1. LaLi2NaP2 (P-3m1): optB86b-vdW (remark: doubtful: it includes the strain energy of another functional's geometry) E_form -1.0 eV atom⁻¹
2. TaMgGe (P4/nmm): r2SCAN E_form -0.3 eV atom⁻¹